Computed values

compound	symmetry	case	method	remark	substitution energy [eV]
Ge3 N1 Zr5	P6₃/mcm, hexagonal	carbon substitutional on nitrogen, 1 out of 4	optB88-vdW	doubtful: it includes the strain energy of another functional's geometry	2.01